Computed values

- BaZnPF (P4/nmm): r2SCAN ΔH_f -2.11 eV per atom
- CsBr₄Cl (P2₁/m, #11): r2SCAN+rVV10 ΔH_f -0.80 eV per atom
- digallium tritelluride (Cc, #9): r2SCAN+rVV10 ΔH_f -0.38 eV per atom [experiment: Ga2Te3 (F-43m): formation enthalpy = -193 kJ/mol (298 K, calorimetry)]
- Ba₇Ho₂Ti₇O₂₄ (R3, #146): r2SCAN ΔH_f -3.43 eV per atom